According to MS2, Li2NbSe2 [P-4m2] (P-4m2 order with 33% unlike pairs) (remark: doubtful: it includes the strain energy of another functional's geometry) has an E − E(P4̄m2 order, 67% unlike pairs) of 26.32 meV per atom.
At the DFT (PBE) level, Li2VSe2 [I222] (remark: doubtful: it includes the strain energy of another functional's geometry) shows an E − E(P4̄m2 order, 67% unlike pairs) of -20.61 meV per atom.